Q: What does DFT-HSE06 give for Cd₃HgSSe₂Te (space group No. 8)?
A: The enthalpy of formation is -0.61 eV per atom.

Task: estimate the DFT-PBEsol result for Cu₂ZnGeS₂Se₂ (space group No. 42) (remark: without LO-TO splitting).
Answer: top zone-centre optical mode 331 1/cm

Task: estimate the DFT-HSE06 result for the Sr-Pd-In compound Sr₂Pd₃In (space group No. 166).
Answer: DOS within ~0.2 eV of EF 0.372 states/eV per atom, isotropic shear modulus μ (Hill approximation) 27.31 GPa, isotropic Young's modulus in the Voigt–Reuss–Hill (VRH) scheme 72.30 GPa, elastic stiffness coefficient c11 106.0 GPa, elastic stiffness coefficient c12 35.30 GPa and elastic stiffness coefficient c13 50.57 GPa

Task: estimate the DFT-r2SCAN result for magnesium oxide (space group No. 136) (-1% uniaxial strain along [110]).
Answer: average Poisson strain 0.231 %

Task: estimate the r²SCAN+D3(BJ) result for C2BiO3 (space group C2/m) (-0.8% biaxial strain in the (100) plane).
Answer: theoretical band gap Eg 2.47 eV

Task: estimate the PBE0 result for AsP3 (space group R3).
Answer: theoretical band gap Eg 2.45 eV

Q: What does DFT-PBEsol give for Sr₂NaO₂Br (space group No. 166) (remark: without LO-TO splitting)?
A: The top zone-centre optical mode is 451 1/cm.

Task: estimate the r²SCAN+D3(BJ) result for vanadium pentasulfide (space group No. 11) (+1% biaxial strain in the (001) plane) (remark: doubtful: the gap is so narrow that the bands may be crossed or inverted).
Answer: theoretical direct gap Eg,dir 0.080 eV

Q: What does r²SCAN+SOC give for AuLiCuPSe4 (space group I-4) (+1.5% uniaxial strain along [001], other dimensions held)?
A: The strain energy Es is 0.959 meV per atom and the tension-positive uniaxial stress is 0.914 GPa.

Task: estimate the MS-B86bl result for the Pt-Ni compound PtNi₅ (space group No. 187) (+1.5% biaxial strain in the (0001) plane, other dimensions held) (remark: doubtful: the cell isn't fully relaxed).
Answer: DOS within ~0.2 eV of EF 1.085 states/eV per atom, spin polarization ratio near the Fermi energy -69.20 %, maximum atom-resolved spin moment 0.931 μB, strain energy Es -9.673 meV per atom and direction-averaged in-plane stress σip (positive for tension) 5.691 GPa

Task: estimate the DFT-HSE06 result for LaCr2SiGeC (space group P4mm) (remark: doubtful: the cells may be in different spin or electronic states, so their differences needn't come from the stated change).
Answer: maximum zone-centre phonon frequency ω_max of the modelled cell 562.7 1/cm

Q: What does DFT-HSE06 give for Na₂TeCl₂Br₄ (space group No. 87) (remark: doubtful: it relaxed to a cell whose proportions differ from the given one's by over 8%)?
A: The enthalpy of formation is -1.02 eV per atom.